Simulation summary

* Cu_2 cluster adsorbed on a freestanding MoS2 monolayer with a top-side S vacancy concentration of 1/16, best structure from the search, no reaction with the substrate: r²SCAN+rVV10 (remark: this method missed its lab check; a much lower form may have been missed) energy per atom relative to the bulk metal 1.20 eV, binding energy per atom against free atoms (positive if bound) 2.93 eV
* 6-atom molybdenum nucleus on clean TiN(111) (Ti-terminated), best structure from the search, no reaction with the substrate: DFT (PBEsol) (remark: the same calculation in r2SCAN+rVV10 missed its lab check; a larger cell may hold a lower, longer shape; the slab's magnetism may be an artefact) energy per atom relative to the bulk metal 0.97 eV, binding energy per atom against free atoms (positive if bound) 6.15 eV, energy to split into adsorbed clusters of 4 and 2 atoms 0.92 eV, energy to split into adsorbed clusters of 3 and 3 atoms 1.49 eV
* Pt_3 on clean Si(100)-p(2×2) with buckled dimers, best structure found, including reacted configurations: DFT (PBEsol) (remark: the same calculation in r2SCAN+rVV10 missed its lab check; it reacts with the surface, and a lower structure may well be missing) energy per atom relative to the bulk metal -0.54 eV
* Ir cluster of 6 atoms on β-Si3N4(10-10) carrying 4.5 NH2/nm² and 4.5 NH/nm², best structure from the search, no reaction with the substrate: rev-vdW-DF2 (remark: the same calculation in r2SCAN+rVV10 missed its lab check; may include a change of the surface itself; an atom lies within the surface) energy per atom relative to the bulk metal 2.64 eV, binding energy per atom against free atoms (positive if bound) 5.07 eV
* a 5-atom Ir cluster on α-cristobalite SiO2(101) with 4.9 F per nm², lowest form found, unreacted with the surface: DFT (PBEsol) (remark: the same calculation in r2SCAN+rVV10 missed its lab check; a lower flat form between the capping groups may have been missed; a cluster reacted with the surface in this method; the flat form may be barely stable, or a saddle; the flat form isn't level) energy per atom relative to the bulk metal 3.77 eV, binding energy per atom against free atoms (positive if bound) 4.60 eV
* Pd_6 on β-Mo2N-structured tetragonal W2N(001), bare surface, best structure from the search, no reaction with the substrate: RPBE (remark: the same calculation in r2SCAN+rVV10 missed its lab check; this method wrongly makes the bulk metal magnetic; the surface is metastable, as it has a lower form; the flat form isn't level) energy per atom relative to the bulk metal -0.36 eV
* 6-atom Cu cluster on Ge(100)-(2×1):H with one H on each dimer atom, best structure from the search, no reaction with the substrate: r²SCAN+rVV10 (remark: this method missed its lab check; a larger cell may hold a lower, longer shape; rests on an intact structure that is metastable against reacting with the surface) energy per atom relative to the bulk metal 1.30 eV, binding energy per atom against free atoms (positive if bound) 2.83 eV, energy to split into adsorbed clusters of 4 and 2 atoms 1.37 eV, energy to split into adsorbed clusters of 3 and 3 atoms 1.57 eV
* a 6-atom Pd cluster on bare WC(0001), ending in W, lowest form found, unreacted with the surface: r²SCAN+rVV10 (remark: this method missed its lab check; a larger cell may hold a lower, longer shape; this method wrongly makes the bulk metal magnetic) energy per atom relative to the bulk metal -0.60 eV